At the OFR2 level, V_{Ta}^{0} in Ir7Ta (Fm-3m, cubic) (32-atom supercell, Ir-rich conditions) (remark: doubtful: it includes the strain energy of another functional's geometry) shows a formation energy of 0.88 eV.